Calculated properties

formula  space group  system  theory  remark  result
FeCu$_2$  P2$_1$/m  shear strain of +1.5% between the [100] and [010] directions  PBEsol  not the ground state  density of states within about 0.4 eV of the Fermi level 1.080 states/eV per atom; largest spin moment on one atom 2.453 μB; energy relative to the unstrained cell 0.726 meV/atom; shear stress 1.373 GPa
Y$_2$Co$_5$Sb$_2$  P4/mmm  -  PET-OMat-S (machine-learned potential)  -  elastic constant C11 90.41 GPa; elastic constant C12 97.64 GPa; elastic constant C13 103.1 GPa; elastic constant C33 119.8 GPa; elastic constant C44 16.00 GPa